With r2SCAN meta-GGA, we obtain for Sc5TiAu6 (Immm) a Curie Weiss temperature of 46 K.
Calculations on CuAuO2 (C2/m) with r2SCAN meta-GGA yield a Curie Weiss temperature of 65 K.
Calculations on Ti2TaO6 (P42nm) with HSE06 hybrid DFT yield a theoretical least direct gap of 1.73 eV.
Calculations on 193Ir Mössbauer spectroscopy of IrTe6Cl3 (R-3c) with r2SCAN+rVV10 yield a quadrupole splitting (Ir) of -0.56 mm/s, a field gradient Vzz (Ir) of -3.63 ×10²¹ V/m² and a field gradient's asymmetry (Ir) of 0.00.
With r2SCAN meta-GGA, we obtain for Pd2Cu2Ag2Au (C2/m) a field gradient Vzz (Au) of -8.75 ×10²¹ V/m² and a field gradient's asymmetry (Au) of 0.13.
With G₀W₀@HSE06, we obtain for CoSb3 (Im-3) (structure relaxed at the r²SCAN level) a theoretical least direct gap of 0.74 eV. When it is measured, the band gap is 0.23 eV (skutterudite).
Calculations on 197Au Mössbauer spectroscopy of PtAu2Ga6 (Immm) with r2SCAN meta-GGA yield a quadrupole splitting (Au) of -0.12 mm/s, a field gradient Vzz (Au) of -0.98 ×10²¹ V/m² and a field gradient's asymmetry (Au) of 0.87.
Calculations on W6Fe6C (Fd-3m) with r2SCAN meta-GGA yield a lowest plasmon of 22.70 eV.